Calculated properties

formula & symmetry & system & functional & remark & result \\
\hline
Li-Ga compound Li₂Ga & Cmcm, no. 63 & (010)-plane biaxial strain: +1.5%, cell clamped out of plane & SCAN & - & density of states within about 0.2 eV of the Fermi energy 0.230 states/eV per atom \\
ordered Ta₀.₅Nb₀.₅C & C2/m, no. 12 & - & DFT-r2SCAN & - & density of states within about 0.2 eV of the Fermi energy 0.340 states/eV per atom \\
sodium lithium manganese sulfide (NaLiMn₂S₄) & Pmm2, no. 25 & under biaxial strain of -0.5% in the (001) plane & vdW-DF2 & not the ground state & density of states within about 0.2 eV of the Fermi energy 0.430 states/eV per atom; degree of spin polarisation around E_F 67.55 %; max. atomic spin moment m_s 3.845 μB \\
iridium platinum nickel silicide (Ir₂PtNiSi₄) & Pm, no. 6 & - & DFT (LDA) & - & density of states within about 0.2 eV of the Fermi energy 0.238 states/eV per atom \\